Simulation summary

DFT (PBEsol) gives Pt8PdAu3 (C2/m, no. 12) an enthalpy of formation of 0.03 eV atom⁻¹.
hybrid DFT (HSE06) predicts that Ca3Ag2Zn2P4 (P-3m1, no. 164) has an enthalpy of formation of -0.78 eV atom⁻¹.
HSEsol predicts that CaTaO3 (Imma, no. 74) has a density of states within about 0.4 eV of the Fermi energy of 0.253 states/eV per atom.
DFT (r2SCAN) gives InGa6As5Sb2 (Imm2, no. 44) a maximum distance from As to its first-shell neighbors of 2.619 Å.
BLYP predicts that YNi2In (R-3m, no. 166) has a density of states within about 0.2 eV of the Fermi energy of 0.653 states/eV per atom and an average electron speed at the Fermi level of 4.804 10⁵ m/s.
DFT (PBEsol) gives GdVO4 (P4/nbm, no. 125) (uniaxial strain ε = -2% along [110]) a magnetization M of 1.17 μB per atom.
HSEsol predicts that Hf2TiS3Se3 (R3, no. 146) has a computed minimum direct band gap of 1.510 eV.
PBEsol on HSE06 bands+SOC predicts that TiSi2C3 (P3m1, no. 156) (uniaxial strain ε = -1% along [0001]) (remark: doubtful) has a directionally averaged electron mobility at room temperature of 115.8 cm² V⁻¹ s⁻¹, a μe along the stress axis at room temperature of 5.336 cm² V⁻¹ s⁻¹ and a mean electron mobility transverse to the applied stress at room temperature of 171.0 cm² V⁻¹ s⁻¹.
DFT (r2SCAN) gives Sc3Hf2AlRh6 (Immm, no. 71) (biaxially strained by -1.2% in the (010) plane) a lattice parameter a of 4.491 Å, a cell parameter along the b axis of 6.453 Å, a c of 13.45 Å, a crystallographic density Dx of 9.684 g/cm^3, an average nearest-neighbor distance of 2.729 Å and a shortest bond length from Al to its first coordination sphere of 2.747 Å.
hybrid DFT (HSE06) gives SrMgPtGe2 (I-4m2) (+1.5% biaxial strain in the (001) plane) a lowest optical phonon frequency at Γ (imaginary shown as negative) of 66.61 cm⁻¹.
DFT (PBEsol) predicts that Pb2Be4S3Se3 (P3m1, no. 156) has a density of states within about 0.4 eV of the Fermi energy of 0.232 states/eV per atom.
DFT (PBEsol) predicts that LaLuIr4B4N2 (Cmmm, no. 65) has a density of states within about 0.4 eV of the Fermi energy of 0.193 states/eV per atom, an arithmetic mean of the Voigt and Reuss shear moduli of 97.81 GPa, a polycrystalline Young's modulus (Hill) of 259.7 GPa, a highest zone-center phonon frequency of the computed cell of 1179 cm⁻¹, a Poisson's ratio (Voigt–Reuss–Hill average) of 0.328 and a speed of sound (longitudinal, polycrystalline) of 5.413 km s⁻¹.
PET-OMAD-S (machine-learned potential) predicts that GaB2NAs2 (P3m1, no. 156) has a bulk modulus B of 133 GPa.
DFT (r2SCAN) gives TaAu (Cmme, no. 67) (at p = 5 GPa) a density of states within about 0.2 eV of the Fermi energy of 0.644 states/eV per atom and an average electron speed at the Fermi level of 5.187 10⁵ m/s.
r²SCAN+D3(BJ) gives MgZn3Se2Te2 (P3m1) a lowest optical phonon frequency at Γ (imaginary shown as negative) of 30.76 cm⁻¹, an average high-frequency dielectric constant of 6.407 and an isotropically averaged refractive index n(λ → ∞) of 2.531.
PET-MAD-S 1.6 (machine-learned potential) gives InCu (P63/mmc, no. 194) (at p = 20 GPa) an atomic volume of 15.7 Å³ per atom.